InAuHf (P-6m2, no. 187), (11-20) surface plane, 9.3 Å film | PBEsol (remark: doubtful) | density of states within about 0.2 eV of the Fermi level 0.729 states/eV per atom
Cu5Ge (Cmmm), (100) surface, 7.3 Å film | PBEsol | density of states within about 0.2 eV of the Fermi level 0.325 states/eV per atom
Al2La2Se (R-3m, no. 166), (10-11) surface plane, 14.9 Å film | HSE06 | density of states within about 0.2 eV of the Fermi level 0.406 states/eV per atom
Al2W3Ti3 (R32, no. 155), (10-10) surface plane, 10.2 Å film | BEEF-vdW | density of states within about 0.2 eV of the Fermi level 1.027 states/eV per atom
PtTi2ScN (I4/mcm, no. 140), (100) surface plane, 5.7 Å film | PBEsol | density of states within about 0.2 eV of the Fermi level 0.868 states/eV per atom
Ru2YbSi2 (I4/mmm, no. 139), (100) surface plane, 8.3 Å film | PBEsol | density of states within about 0.2 eV of the Fermi level 1.894 states/eV per atom
Hf4CuZn (P4/mmm) | vdW-DF | density of states within about 0.2 eV of the Fermi level 0.732 states/eV per atom
NiRuY2 (Fm-3m, no. 225) | r2SCAN | density of states within about 0.2 eV of the Fermi level 0.533 states/eV per atom | mean Fermi velocity 4.180 10⁵ m/s